Formula; Symmetry; System; lab value; Theory; Remark; Mean electron effective mass [m_e]
W2SSe3; C2/m; sheet, 1 layer; -; r2SCAN+D3(BJ); -; 0.34
In5GaAl2P6Sb2; No. 42; -; -; DFT (LDA); doubtful: the gap is so narrow that the bands may be inverted; 0.04
MgZnSnO4; Imma; -; -; r2SCAN+D3(BJ)-ATM; -; 0.26
CsSrICl2; No. 99; -; -; DFT-PBE; -; 0.39
Hf2SnS6; No. 12; 2D slab, 1 layer; -; rSCAN; -; 0.47
ordered W0.5Mo0.5Te2; No. 8; -; -; r2SCAN+D3(BJ); doubtful; 0.53
Sb2ScFeO6; No. 160; -; -; DFT (LDA); "not the ground state; doubtful"; 2.56
K4Na2Al2As3P; No. 8; -; -; DFT-PBE; -; 0.16
K4PtPd; R-3m; -; -; DFT-PBEsol; doubtful; 0.43
SrMgC2O6; No. 26; -; -; DFT-PBE; -; 1.48
SnGe3SSe3; No. 160; -; -; rev-vdW-DF2; -; 0.18
BiSbSe3; No. 12; 2D slab, 1 layer; -; PBE+D3(BJ); -; 0.17
In3GaSe3S; No. 8; 2D slab, 2 layers; -; r2SCAN+D3(BJ); -; 0.20
ordered Ga0.2Al0.8As; No. 82; -; -; DFT-r2SCAN; doubtful; 0.33
NaCl-type SrO; -; -; electron mass 0.77 m_e (polaron, Hall mobility); DFT-r2SCAN; -; 0.52
Pb2HfTiO6; No. 87; -; -; DFT-PBE; doubtful; 0.90
SnGeSi2O8; No. 1; -; -; PBE+D3(BJ); -; 0.67
Cd3Br4Cl2; No. 2; -; -; rev-vdW-DF2; -; 0.29
CdInAlO4; R3m; -; -; DFT-PBE; -; 0.21
KNaNb2O6; No. 146; -; -; DFT-PBE; -; 0.88
rhombohedral CrCl3; -; 2D slab, 2 layers; -; DFT-r2SCAN; doubtful; 5.17
BiBr3; No. 162; -; -; vdW-DF-cx; -; 0.50
Sr3ZrHfTiO9; Amm2; -; -; mBJ; -; 1.12
Zn2CdSn3O6; No. 8; -; -; DFT (LDA); -; 0.20
ordered K0.4Na0.6Cl; No. 139; -; -; DFT-r2SCAN; -; 0.43
PbSi2N4; Pm; -; -; PBE+D3(BJ); -; 0.38
ordered AlAs0.75P0.25; No. 215; -; -; LAK; -; 0.33
LiSbO2; No. 99; -; -; DFT-r2SCAN; -; 0.59
MgCdCr4Se8; F-43m; -; -; PBE+U; -; 0.50
CdHgZnTe3; No. 8; -; -; GLLB-SC; -; 0.04
SnS2; No. 43; -; -; DFT-r2SCAN; -; 0.38
TaNbV2O10; Pm; -; -; PBE+U; -; 1.59